Computed values

monoclinic Hf$_2$Zr$_2$Zn$_2$In$_5$ (#6) was studied in r²SCAN, where its mean interatomic distance between zirconium and its 12 nearest neighbouring atoms equals 3.077 angstrom and its mean interatomic distance between hafnium and its 12 nearest neighbouring atoms equals 3.068 angstrom.